DFT results

| Crystal | Space group | Case | Method | Result |
|---|---|---|---|---|
| CoFeMo4B4 | P4/m | +1% biaxial strain in the (110) plane | MACE-MPA-0 (machine-learned potential) | atomic volume 10.4 Å^3/atom |
| InGaAl2N4 | P3m1 | - | r²SCAN | calculated band gap Eg 1.56 eV |
| AlB2N3 | C2/m | at 0.5 GPa | r2SCAN+rVV10 | unit-cell edge length a 13.57 angstrom; lattice parameter b 2.659 angstrom; lattice constant c 8.058 angstrom; crystal density 2.472 g cm⁻³; nearest-neighbor distance averaged over all atoms 1.486 angstrom; min. B–1NN distance 1.409 angstrom |
| ordered ZnS0.625Se0.375 | P3m1 | -1% uniaxial strain along [1-100] | LDA | calculated band gap Eg 1.20 eV |